Calculated properties

| crystal | symmetry | case | functional | remark | result |
|---|---|---|---|---|---|
| SiH4(ads) → SiH3(ads) + H(ads) on tetragonal WSi2(112) (Si termination, Si precoverage 14.5 nm⁻²) | - | 1.24 nm² surface supercell | r2SCAN+rVV10//rev-vdW-DF2 | the same calculation in rev-vdW-DF2 missed its lab check on clean surfaces' barriers; the surface itself rearranges; the layer rearranges into a lower form than its reference; an adsorbed state may be short-lived; the search may have missed a lower arrangement of the layer | activation barrier from the adsorbed reactant 0.44 eV |
| low quartz (SiO2) | - | complex formed by a substitutional sulfur impurity at the oxygen site and interstitial fluorine, defect charge +1, C1 point symmetry | DFT-r2SCAN | - | bond length F-S (at the defect) 1.623 Å; net spin moment 0 μB |
| monoclinic HfO2 | P21/c, no. 14 | substitutional nickel impurity at the hafnium site, -2 charge state with 2 unpaired electrons, scattering of phonons by free carriers excluded, 1×10^20 cm^-3 defects, axes labelled so that a < b < c | PBEsol (partly with r2SCAN force constants) + T-matrix and Boltzmann transport | the same calculation in r2SCAN missed its lab check on dopants that give free carriers; the defect's scattering is probably a little low; leaves out scattering by the defect's spin or reorientation; the host's anharmonic force constants fit less well than usual | lattice thermal conductivity at 300 K (along a) 10.6 W/(m K); lattice thermal conductivity at 300 K (along b) 12.2 W/(m K); lattice thermal conductivity at 300 K (perpendicular to a and b) 9.32 W/(m K) |
| AlN(10-10) with 1 ML NH2 atop surface Al and 1 ML H atop surface N (one per site) | - | band of the Al-N stretch of NH2 bonded to Al (4 modes per cell) at the reacting site after the step N-H* + N-Hf(NH2)3* → (N)2Hf(NH2)2* + NH3 (earlier: HfCl4 binds at N-H and loses Cl as HCl, then NH3 replaces the grafted group's Cl with NH2, releasing HCl (three times)), 0.9 nm² supercell | DFT-PBEsol | the product may have lower forms | harmonic wavenumber (intensity-weighted mean) 727 cm-1 |